First-principles data

At the SevenNet-0 (machine-learned potential) level, tetragonal CsNaCdS2 [#119] shows a lowest q = 0 optical phonon frequency ν_opt (minus sign if imaginary) of 29.27 cm-1.

At the r²SCAN level, Cs2LaBiS4 [P2/m] (on the lattice of Cs2LaBiSe4) shows a lowest q = 0 optical phonon frequency ν_opt (minus sign if imaginary) of -71.88 cm-1, a mean clamped-ion dielectric constant of 5.310 and a long-wavelength refractive index n∞ averaged over polarisation directions of 2.304.

According to PBEsol, tetragonal RhCo5 [#123] has a lowest q = 0 optical phonon frequency ν_opt (minus sign if imaginary) of 108.4 cm-1.

At the PET-OMat-S (machine-learned potential) level, tetragonal Zr2PdSb3 [#115] (biaxially strained by +1.5% in the (001) plane) shows a lowest q = 0 optical phonon frequency ν_opt (minus sign if imaginary) of 66.77 cm-1.

According to r²SCAN, Cs2AuCl [R3m] has a lowest q = 0 optical phonon frequency ν_opt (minus sign if imaginary) of 43.22 cm-1.

At the HSE06 level, WC-type zirconium monotelluride shows a lowest q = 0 optical phonon frequency ν_opt (minus sign if imaginary) of 208.4 cm-1.

At the HSE06 level, BeCd4Se2Te3 [Cm] shows a lowest q = 0 optical phonon frequency ν_opt (minus sign if imaginary) of 33.16 cm-1.

At the PBE0+SOC level, orthorhombic CsCuSe [#63] (ε_[100] = -2.4%, uniaxial) shows a lowest q = 0 optical phonon frequency ν_opt (minus sign if imaginary) of 23.89 cm-1.

According to PBEsol, orthorhombic Pt4AgTiCu4 [#47] (biaxially strained by -3% in the (100) plane) has a lowest q = 0 optical phonon frequency ν_opt (minus sign if imaginary) of 47.08 cm-1.

According to r²SCAN, BeMgGe2As4 [I-42m] has a lowest q = 0 optical phonon frequency ν_opt (minus sign if imaginary) of 86.82 cm-1.

According to r²SCAN, orthorhombic Nb2Pd3 [#71] (ε_[010] = -3%, uniaxial) has a lowest q = 0 optical phonon frequency ν_opt (minus sign if imaginary) of 92.13 cm-1.

According to PET-OMat-S (machine-learned potential), Li7O2I3 [I4/mmm] (on the lattice of Li7O2Br3) has a lowest q = 0 optical phonon frequency ν_opt (minus sign if imaginary) of 50.15 cm-1.

According to PET-OMat-S (machine-learned potential), In3GaNAs3 [P3m1] has a lowest q = 0 optical phonon frequency ν_opt (minus sign if imaginary) of 33.88 cm-1.

According to PBEsol, MgCd2HgS4 [I-42m] (+1% biaxial strain in the (001) plane) has a lowest q = 0 optical phonon frequency ν_opt (minus sign if imaginary) of 43.12 cm-1.

According to GFN1-xTB (tight binding), rhombohedral InB5P6 [#146] has a lowest q = 0 optical phonon frequency ν_opt (minus sign if imaginary) of 96.44 cm-1.

At the HSE06 level, Zn2Si2PSb3 [C2] shows a lowest q = 0 optical phonon frequency ν_opt (minus sign if imaginary) of 66.26 cm-1.

At the PET-OMAD-S (machine-learned potential) level, orthorhombic ordered Sc0.25Ga0.25Al0.5N [#65] (uniaxial ε_[100] = +1.5%, ε⊥ = 0) shows a lowest q = 0 optical phonon frequency ν_opt (minus sign if imaginary) of 175.3 cm-1.

According to HSE06, hexagonal Ti2AgZnGa2 [#187] (at a pressure of 12 GPa) has a lowest q = 0 optical phonon frequency ν_opt (minus sign if imaginary) of 57.06 cm-1.

At the r2SCAN+D3(BJ) level, trigonal ZrNb2ReS8 [#156] (remark: doubtful) shows a lowest q = 0 optical phonon frequency ν_opt (minus sign if imaginary) of 16.82 cm-1.

At the MACE-MPA-0 (machine-learned potential) level, tetragonal BaCa2MgO [#123] shows a lowest q = 0 optical phonon frequency ν_opt (minus sign if imaginary) of 72.13 cm-1.

At the PBEsol level, tetragonal ordered Ge0.2Si0.8 [#119] (at a pressure of 0.5 GPa) shows a lowest q = 0 optical phonon frequency ν_opt (minus sign if imaginary) of 81.39 cm-1.

At the PBEsol level, AgSbO2 [C2/c] shows a lowest q = 0 optical phonon frequency ν_opt (minus sign if imaginary) of 36.42 cm-1.

At the PET-OMAD-S (machine-learned potential) level, hexagonal NbAu2 [#191] (at a pressure of 4 GPa) shows a lowest q = 0 optical phonon frequency ν_opt (minus sign if imaginary) of 46.18 cm-1.

According to PBEsol, hexagonal MnAl2 [#191] (remark: not the ground state) has a lowest q = 0 optical phonon frequency ν_opt (minus sign if imaginary) of -156.9 cm-1.

At the PBEsol level, tetragonal KCd2InSe4 [#121] (biaxially strained by +1% in the (001) plane) (remark: doubtful: it relaxed to a cell whose proportions differ from the given one's by over 8%) shows a lowest q = 0 optical phonon frequency ν_opt (minus sign if imaginary) of 33.15 cm-1.

According to PBEsol, rhombohedral Sc2C3N6 [#167] has a lowest q = 0 optical phonon frequency ν_opt (minus sign if imaginary) of 78.10 cm-1.

At the PBEsol level, C15 Laves phase TaV2 (biaxially strained by -0.8% in the (111) plane) shows a lowest q = 0 optical phonon frequency ν_opt (minus sign if imaginary) of 156.5 cm-1.

According to PBEsol, orthorhombic tridymite (silicon dioxide) [#20] (ε_[001] = -3%, uniaxial) has a lowest q = 0 optical phonon frequency ν_opt (minus sign if imaginary) of 50.48 cm-1.

According to HISS, GeS2 [I-42d] (+1.2% biaxial strain in the (110) plane) has a lowest q = 0 optical phonon frequency ν_opt (minus sign if imaginary) of 99.51 cm-1.

According to PET-OMat-S (machine-learned potential), tetragonal MoRh2Zn [#123] has a lowest q = 0 optical phonon frequency ν_opt (minus sign if imaginary) of 132.4 cm-1.

At the MACE-MPA-0 (machine-learned potential) level, La4NiPt3Si4 [C2] (at 1.5 GPa) shows a lowest q = 0 optical phonon frequency ν_opt (minus sign if imaginary) of 59.51 cm-1.

According to HSE06, tetragonal bismuth tantalate [#88] has a lowest q = 0 optical phonon frequency ν_opt (minus sign if imaginary) of 51.46 cm-1.